{"compound": "monoclinic Ba₂Sn₃O₈", "space_group": "C2/m, monoclinic", "system": "(110) face, thickness t = 11.4 Å", "method": "HSE12", "electron affinity [eV]": 2.15}
{"compound": "tetragonal Cd₂Zn₃S₄Se", "space_group": "I4̄m2, tetragonal", "system": "(100) face, thickness t = 7.9 Å", "method": "N12", "electron affinity [eV]": 3.65}
{"compound": "rhombohedral Sn₃S₄Se₂", "space_group": "R3, rhombohedral", "system": "2D sheet, 2 layers thick", "method": "MS-PBEl", "remark": "doubtful", "electron affinity [eV]": 4.80}
{"compound": "monoclinic CuInSTe", "space_group": "Cc, monoclinic", "system": "(010) face, thickness t = 12.4 Å", "method": "GGA-PBEsol", "electron affinity [eV]": 4.23}